Computed values

DFT-r2SCAN run on triclinic Cs6Sn2BiSb5 [#1] finished: mean distance from Bi to its 2 nearest neighbours = 2.988 Å
DFT-r2SCAN run on monoclinic BaBi3 [#12] finished: mean distance from Bi to its 2 nearest neighbours = 3.048 Å
DFT-r2SCAN run on triclinic Cs6Sn2Bi5Sb [#1] finished: mean distance from Bi to its 2 nearest neighbours = 3.013 Å